Hf5ZrN6 (space group C2/m), (100) surface, 9.7 Å film by PBEsol (remark: doubtful: it includes the strain energy of another functional's geometry) → surface energy 3.15 J/m²